Formula	Space group	System	Functional	Result
trigonal NbWMo2S8	#156	Mo-site Bi (site 2 of 2), 1 in 6	PBE+D3(BJ)	lattice constant a 3.251 Å; lattice constant c 23.91 Å; mean distance from the doped site to its 6 nearest neighbours 2.701 Å; change in volume per atom 3.652 %
orthorhombic Ge2NBr	#31	-	DFT-LDA	formation energy -0.30 eV/atom
tetragonal AgSb	#123	-	r2SCAN meta-GGA	volume 22.6 Å³/atom
Ta2BP	R-3m	-	SevenNet-l3i5 (machine-learned potential)	bulk modulus 193 GPa